a La2SiO5(010) (P21/c)/Mo(100) (Im-3m) stack was studied in r²SCAN+rVV10 (remark: an idealized interface; this method failed its lab check), where its inverse interface capacitance (electronic response only) equals -1.3 m²/F and its ΔEOT in the optical (ion-clamped) limit equals -0.4 Å.